DFT results

amorphous InGaZnO4, O atom (bonded to 1 In, 1 Ga and 2 Zn; 2.60 Å from the defect) at interstitial H (charge -1; as H on metal; nearest metals Ga at 1.6 Å, In at 2.5 Å, In at 2.8 Å, In at 3.1 Å and Ga at 3.2 Å); LAK on r²SCAN geometries (remark: such values missed their lab check; a learned potential made the glass; usually not the lowest form at this charge; the sign means little, as η is near 1); C_Q(¹⁷O) -1.86 MHz
non-crystalline In2O3, O atom (bonded to 3 In; 3.05 Å from the defect) at interstitial H (charge -1; as a hydroxyl; nearest metals In at 2.7 Å, In at 2.8 Å, In at 2.9 Å, In at 3.0 Å and In at 3.1 Å); r2SCAN meta-GGA (remark: such values missed their lab check; a learned potential made the glass; it may ionize in a larger cell; metals trap two of the electrons, and in HSE06 such forms are almost never as stable as charge +1); C_Q(¹⁷O) 5.60 MHz; EFG tensor asymmetry 0.16
amorphous In-Zn-O with In:Zn = 1:1, O atom (bonded to 3 In and 1 Zn; to 2 In and 1 Zn without the defect; 3.86 Å from the defect) at an O vacancy (charge 0; the missing O was bonded to 2 In and 1 Zn; nearest metals In at 1.7 Å, Zn at 1.7 Å, In at 1.8 Å, Zn at 3.4 Å and Zn at 3.5 Å); r2SCAN meta-GGA (remark: such values missed their lab check; a learned potential made the glass); C_Q(¹⁷O) 4.07 MHz; EFG tensor asymmetry 0.51
In-Ga-Zn oxide (amorphous, 1:3:6 metal atomic ratio), O atom (bonded to 1 Ga and 3 Zn; 3.06 Å from the defect) at interstitial H (charge -1; as H on metal; nearest metals Zn at 1.6 Å, Zn at 1.6 Å, In at 2.7 Å, Zn at 3.1 Å and Zn at 3.2 Å); LAK on r²SCAN geometries (remark: such values missed their lab check; a learned potential made the glass; usually not the lowest form at this charge; includes a lasting rearrangement of the glass); C_Q(¹⁷O) 2.03 MHz
In-Ga-Zn oxide (amorphous, 2:1:3 metal atomic ratio), O atom (bonded to 1 In and 3 Zn; 3.35 Å from the defect) at interstitial H (charge +1; as a hydroxyl; nearest metals Zn at 2.3 Å, In at 2.3 Å, Zn at 2.4 Å, Ga at 2.7 Å and Zn at 3.0 Å); r2SCAN meta-GGA (remark: such values missed their lab check; a learned potential made the glass); C_Q(¹⁷O) -1.57 MHz; EFG tensor asymmetry 0.31
In-Ga-Zn oxide (amorphous, 3:1:2 metal atomic ratio), O atom (of a hydroxyl; neighbours In at 2.11 Å (which has 5 O), In at 2.14 Å (6 O); H at 0.988 Å; 0.99 Å from the defect) at interstitial H (charge +1; as a hydroxyl; nearest metals In at 2.4 Å, In at 2.6 Å, In at 2.8 Å, In at 2.9 Å and In at 3.4 Å); HSE06 on r²SCAN geometries (remark: such values missed their lab check; a learned potential made the glass; the sign means little, as η is near 1); C_Q(¹⁷O) -4.35 MHz; EFG tensor asymmetry 0.91
In-Ga-Zn oxide (amorphous, 1:2:1 metal atomic ratio), O atom (bonded to 1 In and 3 Ga; to 1 In and 2 Ga without the defect; 2.47 Å from the defect) at interstitial H (charge -1; as H on metal; nearest metals Zn at 1.7 Å, Ga at 1.9 Å, Zn at 2.6 Å, Ga at 2.9 Å and In at 3.0 Å); r2SCAN meta-GGA (remark: such values missed their lab check; a learned potential made the glass; usually not the lowest form at this charge; includes a lasting rearrangement of the glass); C_Q(¹⁷O) 3.62 MHz; EFG tensor asymmetry 0.44
amorphous In-Ga-O with In:Ga = 1:2, O atom (bonded to 3 Ga; 2.44 Å from the defect) at an O vacancy holding one H (charge +1; as H on metal; the missing O was bonded to 2 In and 2 Ga; nearest metals Ga at 1.8 Å, Ga at 2.2 Å, In at 2.3 Å, In at 2.7 Å and Ga at 3.5 Å); r2SCAN meta-GGA (remark: such values missed their lab check; a learned potential made the glass; includes a lasting rearrangement of the glass); C_Q(¹⁷O) 3.25 MHz; EFG tensor asymmetry 0.11
In-Ga-Zn oxide (amorphous, 1:1:2 metal atomic ratio), O atom (bonded to 2 In, 1 Ga and 1 Zn at 1.86 to 2.23 Å), defect-free, quenched sample 2; r²SCAN with semicore states (remark: such values missed their lab check; a learned potential made the glass); C_Q(¹⁷O) 2.86 MHz
amorphous In-Ga-O with In:Ga = 1:5, O atom (bonded to 2 In and 1 Ga; 3.36 Å from the defect) at interstitial H (charge -1; as a hydroxyl; nearest metals Ga at 2.5 Å, In at 2.5 Å, Ga at 2.5 Å, Ga at 2.8 Å and In at 2.9 Å); r2SCAN meta-GGA (remark: such values missed their lab check; a learned potential made the glass; metals trap two of the electrons, and in HSE06 such forms are almost never as stable as charge +1); C_Q(¹⁷O) 4.99 MHz; EFG tensor asymmetry 0.76
In-Ga-Zn oxide (amorphous, 2:1:1 metal atomic ratio), O atom (bonded to 2 In, 1 Ga and 1 Zn at 1.91 to 2.24 Å), defect-free, quenched sample 1; LAK on r²SCAN geometries (remark: such values missed their lab check; a learned potential made the glass); C_Q(¹⁷O) 1.61 MHz
In-Ga-Zn oxide (amorphous, 2:1:2 metal atomic ratio), O atom (bonded to 3 In; 3.33 Å from the defect) at interstitial H (charge -1; as a hydroxyl; nearest metals Zn at 2.6 Å, In at 2.7 Å, In at 2.7 Å, Zn at 2.9 Å and In at 2.9 Å); LAK on r²SCAN geometries (remark: such values missed their lab check; a learned potential made the glass; it may ionize in a larger cell; metals trap two of the electrons, and in HSE06 such forms are almost never as stable as charge +1); C_Q(¹⁷O) 3.25 MHz
amorphous In-Ga-Zn oxide (In:Ga:Zn = 3:2:1), O atom (bonded to 3 In and 1 Zn; 3.08 Å from the defect) at interstitial H (charge +1; as a hydroxyl; nearest metals Ga at 2.4 Å, In at 2.6 Å, Zn at 2.6 Å, Ga at 2.8 Å and In at 3.1 Å); LAK on r²SCAN geometries (remark: such values missed their lab check; a learned potential made the glass); C_Q(¹⁷O) 3.58 MHz
amorphous In-Zn-O with In:Zn = 1:3, O atom (bonded to 4 Zn at 1.93 to 2.03 Å), defect-free, quenched sample 3; r²SCAN with semicore states (remark: such values missed their lab check; a learned potential made the glass); C_Q(¹⁷O) 2.66 MHz
amorphous In-Ga-Zn oxide (In:Ga:Zn = 1:3:2), O atom (bonded to 1 In and 2 Ga; 3.20 Å from the defect) at interstitial H (charge -1; as a hydroxyl; nearest metals Ga at 2.4 Å, Ga at 2.5 Å, Ga at 2.5 Å, Ga at 2.7 Å and In at 3.3 Å); LAK on r²SCAN geometries (remark: such values missed their lab check; a learned potential made the glass; it may ionize in a larger cell; metals trap two of the electrons, and in HSE06 such forms are almost never as stable as charge +1); C_Q(¹⁷O) 5.54 MHz
non-crystalline Ga2O3, O atom (bonded to 3 Ga at 1.82 to 2.00 Å), defect-free, quenched sample 4; LAK on r²SCAN geometries (remark: such values missed their lab check; a learned potential made the glass); C_Q(¹⁷O) 3.69 MHz
In-Ga-Zn oxide (amorphous, 5:1:6 metal atomic ratio), O atom (bonded to 1 In and 3 Zn at 1.94 to 2.08 Å), defect-free, quenched sample 3; LAK on r²SCAN geometries (remark: such values missed their lab check; a learned potential made the glass); C_Q(¹⁷O) -1.85 MHz
In-Ga-Zn oxide (amorphous, 1:4:1 metal atomic ratio), O atom (bonded to 2 Ga and 2 Zn at 1.81 to 2.14 Å), defect-free, quenched sample 1; HSE06 on r²SCAN geometries (remark: such values missed their lab check; a learned potential made the glass); C_Q(¹⁷O) 2.24 MHz
In-Ga-Zn oxide (amorphous, 4:1:1 metal atomic ratio), O atom (bonded to 4 In; 2.72 Å from the defect) at an O vacancy holding one H (charge +1; as H on metal; the missing O was bonded to 3 In and 1 Ga; nearest metals In at 2.2 Å, In at 2.3 Å, Zn at 2.8 Å, In at 2.8 Å and Ga at 3.3 Å); r2SCAN meta-GGA (remark: such values missed their lab check; a learned potential made the glass); C_Q(¹⁷O) 2.17 MHz; EFG tensor asymmetry 0.60
In-Ga-Zn oxide (amorphous, 4:2:3 metal atomic ratio), O atom (bonded to 4 In; to 3 In without the defect; 2.69 Å from the defect) at an O vacancy holding one H (charge -1; as H on metal; the missing O was bonded to 3 In; nearest metals In at 1.7 Å, In at 2.1 Å, In at 2.3 Å, Ga at 3.0 Å and Zn at 3.1 Å); LAK on r²SCAN geometries (remark: such values missed their lab check; a learned potential made the glass; it may ionize in a larger cell; metals trap two of the electrons, and in HSE06 such forms are almost never as stable as charge +1); C_Q(¹⁷O) -1.82 MHz
amorphous Ga-Zn-O with Ga:Zn = 1:1, O atom (bonded to 1 Ga and 3 Zn at 1.82 to 2.33 Å), defect-free, quenched sample 2; HSE06 on r²SCAN geometries (remark: such values missed their lab check; a learned potential made the glass; the sign means little, as η is near 1); C_Q(¹⁷O) 3.51 MHz
In-Ga-Zn oxide (amorphous, 5:1:3 metal atomic ratio), O atom (bonded to 1 In, 1 Ga and 2 Zn; 3.02 Å from the defect) at an O vacancy holding one H (charge +1; as H on metal; the missing O was bonded to 1 Ga and 2 Zn; nearest metals Ga at 1.8 Å, Zn at 2.0 Å, Zn at 2.3 Å, Zn at 2.9 Å and Zn at 3.2 Å); r2SCAN meta-GGA (remark: such values missed their lab check; a learned potential made the glass); C_Q(¹⁷O) -1.82 MHz; EFG tensor asymmetry 0.62
In-Ga-Zn oxide (amorphous, 1:1:4 metal atomic ratio), O atom (bonded to 1 In, 1 Ga and 2 Zn; 3.97 Å from the defect) at interstitial H (charge +1; as a hydroxyl; nearest metals Ga at 2.5 Å, Zn at 2.5 Å, Zn at 2.5 Å, Zn at 2.6 Å and Zn at 2.9 Å); LAK on r²SCAN geometries (remark: such values missed their lab check; a learned potential made the glass); C_Q(¹⁷O) -2.27 MHz
amorphous In-Ga oxide (In:Ga = 3:1), O atom (bonded to 4 In; 3.27 Å from the defect) at interstitial H (charge +1; as a hydroxyl; nearest metals Ga at 2.3 Å, In at 2.6 Å, In at 2.8 Å, In at 3.0 Å and In at 3.0 Å); r2SCAN meta-GGA (remark: such values missed their lab check; a learned potential made the glass); C_Q(¹⁷O) 0.63 MHz; EFG tensor asymmetry 0.38